At the r²SCAN level, CaCu4In2Sn in R-3m (remark: without LO-TO splitting) shows a maximum zone-center phonon frequency (no LO-TO splitting) of 213 cm-1.